[DFT-PBEsol] Mn₂FeCo₄Ni₅ in Pmm2, (001) plane strained biaxially by -1.5%: lattice constant a = 3.435 Å, lattice constant b = 3.460 Å, lattice constant c = 10.51 Å, density = 9.243 g/cm³, mean distance to the nearest neighbour = 2.434 Å, shortest distance from Ni to its first shell of neighbours = 2.432 Å
[DFT-PBEsol] Gd2AgZn in P4/mmm, +1% biaxial strain in the (001) plane: lattice constant a = 3.621 Å, lattice constant c = 6.992 Å, density = 8.832 g/cm³, mean distance to the nearest neighbour = 3.086 Å, shortest distance from Zn to its first shell of neighbours = 3.071 Å, longest distance from Zn to its first shell of neighbours = 3.071 Å
[DFT-PBEsol] Co₃Pd in P-6m2, FM spin arrangement: lattice constant a = 2.571 Å, lattice constant c = 8.155 Å, density = 10.08 g/cm³, mean distance to the nearest neighbour = 2.460 Å
[DFT-PBEsol] Co₅Ir in P4/mmm: lattice constant a = 2.549 Å, lattice constant c = 10.23 Å, density = 12.16 g/cm³, mean distance to the nearest neighbour = 2.455 Å, shortest distance from Ir to its first shell of neighbours = 2.549 Å, longest distance from Ir to its first shell of neighbours = 2.573 Å
[HSE06+D3] C₆H₁₂Se₂ in P-1, at p = 1.5 GPa: lattice constant a = 4.277 Å, lattice constant b = 9.232 Å, lattice constant c = 10.66 Å, density = 2.122 g/cm³, mean distance to the nearest neighbour = 1.183 Å, shortest distance from C to its first shell of neighbours = 1.087 Å
[DFT (r2SCAN)] AuAg₂Sn₄ in C2/m: lattice constant a = 13.23 Å, lattice constant b = 4.432 Å, lattice constant c = 5.845 Å, density = 8.980 g/cm³, mean distance to the nearest neighbour = 2.824 Å, β of the conventional cell = 106.8 °
[hybrid DFT (HSE06)] Ba₂ZrS₂Te₂ in I4/mmm, -3% axial strain in the [001] direction: lattice constant a = 5.048 Å, lattice constant c = 16.95 Å, density = 5.268 g/cm³, mean distance to the nearest neighbour = 2.861 Å, shortest distance from Te to its first shell of neighbours = 2.876 Å, longest distance from Te to its first shell of neighbours = 2.876 Å
[hybrid DFT (HSE06)] AlInB8P6Sb4 in Pm, +2% uniaxial strain along [010]: lattice constant a = 6.129 Å, lattice constant b = 3.625 Å, lattice constant c = 14.91 Å, density = 4.559 g/cm³, mean distance to the nearest neighbour = 2.067 Å, shortest distance from Sb to its first shell of neighbours = 2.201 Å